rhombohedral KTaS₃ (potassium tantalum sulfide) (R3c) by DFT-PBE (remark: doubtful) => ⟨ε_∞⟩ 10.32, directionally averaged long-wavelength refractive index 3.213